Simulation summary

| crystal | system | theory | remark | out-of-plane electric field in the film (negative if it opposes the polarization) [MV/cm] |
|---|---|---|---|---|
| short-circuited capacitor of tetragonal P4mm KNbO3(001) with VN(001) electrodes | 17 cation planes thick, ending in KO, rock-salt VN strained to fit the film, abrupt single-domain model, polarity named as it started | RPBE on r2SCAN+rVV10 geometries | not checked against measurements; the film lost most of its polarization as it relaxed; carriers spilled into the film in r2SCAN+rVV10, so barriers and fields reflect a pinned band edge, not the interface; rough, as the potential in the film isn't linear | -0.1 |